DFT results

| Compound | Space group | System | Theory | Remark | Result |
|---|---|---|---|---|---|
| Be3ZnTe4 | P-43m | Sb substituting for Te, 1 in 32 | HSE | doubtful: the cell isn't fully relaxed | theoretical maximum gap around the Fermi energy 2.314 eV; theoretical HOMO-LUMO energy gap ΔEHL 0.000 eV |
| Fe6 Ni1 Pt5 | Immm, No. 71 | neutral Fe-site vacancy (V_Fe) (next to 4 Fe, 2 Ni and 6 Pt), 36-atom host supercell | GGA-PBEsol | - | average nearest-neighbor outward relaxation at the defect site -0.018 angstrom; displacement d_max of the most displaced host atom 0.082 angstrom |
| Al5 Fe1 Ru4(110) surface | P4/mmm, No. 123 | 4.2 Å thick film | PBEsol+DMFT | - | largest long-lived d-shell local moment in the paramagnetic state 1.804 Bohr magnetons; maximum instantaneous local moment of a d shell 2.297 Bohr magnetons |
| Al2 Co2 Ir2 Mn1 Ti1 | P-4m2, No. 115 | - | r²SCAN | - | lattice parameter along the a axis 4.170 angstrom; length of lattice vector c 6.014 angstrom |
| La1 O1 Se2 V1 | C2/m, No. 12 | vanadium-site Mn (Mn_V) (12-fold site), site fraction 1/6 | SOGGA | doubtful: it includes the strain energy of another functional's geometry | substitutional energy 0.79 eV |
| YCr2O6 | P-31m | Ni substituting for Cr, 1 in 6 | r²SCAN | - | lattice parameter along the a axis 4.908 angstrom; length of lattice vector c 4.816 angstrom; ⟨dNN⟩ (dopant site, 6-fold coordination) 1.848 angstrom; ΔV_atom/V_atom -0.710 % |
| Ba1 Hf1 O6 Ti2 | Pmn2_1, No. 31 | Ba-site Rb (Rb_Ba), site fraction 1/4 | r2SCAN50 | doubtful | theoretical maximum gap around the Fermi energy 2.798 eV |
| Ni3 Sr2(100) surface | Immm, No. 71 | 4.2 Å thick film | r²SCAN | - | theoretical energy band gap 0.00 eV |